Calculated properties

Pd3O8 (R-3) by GGA-PBEsol (remark: doubtful: two programs disagree under PBEsol) => formation energy -0.2 eV/atom
AgCu2AuSn2 (#107) by MS0 (remark: doubtful: it includes the strain energy of another functional's geometry) => formation energy -0.1 eV/atom